Simulation summary

r2SCAN+rVV10 predicts that monoclinic Sr2PtBi2 (#12) has a V/N of 30 Å³/atom. r²SCAN gives AgBiSeS (P63mc) a bandgap (r2SCAN, SOC not included) of 1.05 eV. r²SCAN gives trigonal Ca3Co2Cu2P4 (#164) a density of states at the Fermi energy of 0.46 per eV per atom. r2SCAN+U predicts that tetragonal Ba2Cu2AmNbO8 (#123) has a heat of formation of -2.6 eV/atom.